- Ti4NiGaN2 (space group P-6m2): GGA-PBEsol density of electronic states g(E) within roughly 0.2 eV on either side of the Fermi level 0.704 states/eV per atom, G_VRH 91.33 GPa, VRH-averaged elastic modulus E 235.0 GPa, C11 316.1 GPa, C12 119.9 GPa, C13 114.8 GPa
- Cu3Ir2 (space group R-3m): HISS theoretical energy gap 0.0 eV
- Ca2Ge2NiRu (space group P-4m2), neutral germanium-on-calcium antisite, 24-atom cell, from the pure elements: r²SCAN+rVV10 E_f 1.6 eV
- CdNaTe2Tl (space group C2/m), bismuth atom occupying a cadmium lattice site, 1 in 6: r²SCAN theoretical largest energy gap near the Fermi level 0.699 eV, theoretical gap between the highest occupied and lowest unoccupied levels 0.000 eV
- Y2ScN3 (space group Cmc21), neutral Cu interstitial, 36-atom cell: LDA theoretical largest energy gap near the Fermi level 0.646 eV, theoretical gap between the highest occupied and lowest unoccupied levels 0.000 eV
- Ba2NiO6Sb (space group Fm-3m): v2-sregTM density of electronic states g(E) within roughly 0.4 eV on either side of the Fermi level 0.206 states/eV per atom
- Zn3InAlSe6 (space group R3), neutral Zn vacancy, 33-atom cell: HSE06 average outward displacement of the defect's nearest neighbors -0.298 Å, greatest distance moved by any host atom 1.231 Å
- CaFeNP (space group P4/nmm): GGA-PBEsol cell volume per atom 13 A^3/atom
- Ir2RuY4 (space group R-3m), neutral yttrium vacancy (7-fold site), 28-atom cell: GGA-PBEsol density of electronic states g(E) within roughly 0.4 eV on either side of the Fermi level 0.625 states/eV per atom
- Hf2Ni2Si3 (space group P21/m): r²SCAN a 3.825 Å, lattice constant b 6.374 Å, cell parameter along the c axis 8.440 Å
- (10-10)-oriented OZr3 surface (space group R-3c), 4.8 Å film: GGA-PBEsol density of electronic states g(E) within roughly 0.2 eV on either side of the Fermi level 0.956 states/eV per atom
- Ca2CoC (space group I-42d), Ba substituting for Ca, 1 in 12: MACE-MPA-0 (machine-learned potential) ΔE_sub 0.5 eV
- S3SnTeV (space group P3m1): LDA density of electronic states g(E) within roughly 0.4 eV on either side of the Fermi level 0.459 states/eV per atom, spin polarization around the Fermi energy 66.16 %, largest atomic spin magnetic moment 1.462 μB
- CuP4, (010)-oriented slab, about 7 Å thick: LDA density of electronic states g(E) within roughly 0.2 eV on either side of the Fermi level 0.324 states/eV per atom
- (010)-oriented Ag2Se3Si surface (space group P2_1/c), 6.9 Å film: HSE06 VBM depth below vacuum 6.0 eV
- Cl4Mn (space group C2/c), neutral manganese vacancy, 30-atom cell: HSE06 (remark: doubtful) theoretical largest energy gap near the Fermi level 0.739 eV